First-principles data

SnZnCdSe4 (space group I-4), (001) biaxial strain, ε = -1%
functional: DFT (r2SCAN)
lattice constant a: 5.783 Å
lattice constant c: 11.40 Å
density: 5.335 g/cm³
mean distance to the nearest neighbour: 2.507 Å
shortest distance from Zn to its first shell of neighbours: 2.469 Å
longest distance from Zn to its first shell of neighbours: 2.469 Å